Simulation summary

Crystal, Space group, Functional, Result, expt.
Be3Co2Si, I4/mmm, DFT-r2SCAN, ρ_calc 5.33 g cm⁻³; energy above the lowest-energy combination of other phases 44 meV per atom; atomisation energy per atom 4.54 eV atom⁻¹; density of states at the Fermi level 0.24 per eV per atom, -
GeLiO4Rh, Imma, DFT-r2SCAN, ρ_calc 5.63 g cm⁻³; energy above the lowest-energy combination of other phases -58 meV per atom; atomisation energy per atom 4.86 eV atom⁻¹, GeLiO4Rh (spinel): density 5.55 g/cm³ (X-ray density)